{"compound": "am-InGaZnO4", "system": "In atom (bonded to 6 O; to 5 O without the defect; 2.65 Å from the defect) at an O vacancy holding two H (charge +2; as one H on metal and a hydroxyl; the missing O was bonded to 2 Ga and 1 Zn; nearest metals Ga at 1.8 Å, Ga at 1.9 Å, Zn at 2.5 Å, Zn at 3.9 Å and Ga at 3.9 Å)", "method": "LAK on r²SCAN geometries", "remark": "such values missed their lab check, which had only other elements; a learned potential made the glass", "¹¹⁵In NQCC (C_Q) [MHz]": 340}